Computed values

BaCoSiO₆ in No. 149 (lattice parameters set to BaIrSiO₆ values) was studied in DFT (r2SCAN), where its lowest ω_opt(Γ) (< 0 if imaginary) equals 63.34 cm⁻¹.
Within DFT-PBEsol, SnGeO4 in Pmmm (+4.5% uniaxial strain along [100]) is found to have a lowest ω_opt(Γ) (< 0 if imaginary) of 90.82 cm⁻¹.